Computed values

Crystal & Space group & Theory & Electronic density of states near the Fermi level (within about 0.4 eV) [states/eV per atom] \\
\hline
Hf2TaSe6 & P-3m1 & rev-vdW-DF2 & 0.285 \\